hydroxylated α-cristobalite SiO<sub>2</sub>(101) (single silanols, 4.9 OH/nm²), band of the bend of OH bonded to Si (4 modes per cell) at the reacting site after the step O-H* + SiMe3Cl → O-SiMe2Cl* + CH4, lateral cell size 1.6 nm² / DFT (PBEsol) (remark: not checked against measurements; the product may have lower forms; rough, from few k-points) / I<sub>IR</sub> per cell (in-plane, x + y) 270 km/mol
GaInZnO<sub>4</sub> (R3m), substitutional phosphorus impurity at the oxygen site (P<sub>O</sub>), direction-averaged, ordered crystal model, O site in a 3 Ga/1 Zn coordination shell, defect charge q = -1, N<sub>def</sub> = 1×10^20 cm^-3, phonon-electron scattering omitted / HSE06 (partly with r2SCAN force constants) + T-matrix and Boltzmann transport (remark: the same calculation in r2SCAN missed its lab check on dopants that give free carriers; the defect's scattering is probably a little low; the real, disordered material conducts heat much less well) / k<sub>L</sub> (T = 200 K) 25.4 W/mK / k<sub>L</sub> (T = 400 K) 12.7 W/mK / k<sub>L</sub> (T = 600 K) 8.67 W/mK